First-principles data

| Crystal | Symmetry | System | Method | Remark | Isotropic hyperfine coupling constant of ¹⁷⁷Hf [MHz] | Dipolar ¹⁷⁷Hf hyperfine coupling constant T (A∥ = a_iso + 2T) [MHz] |
|---|---|---|---|---|---|---|
| o-HfO2 | Pca2_1 | pair made of an Al dopant on a Hf site and a Ta dopant on a Hf site (AlHf–TaHf), charge +1, spin 1/2, about C1 symmetry, nucleus: Hf with 7 O at 2.02 to 2.46 Å, 2.46 Å from the atom with the most spin | PBEsol on HSE06 geometries | the electron may be partly the host's own; the isotropic part lacks core polarization | -8.23 | 0.45 |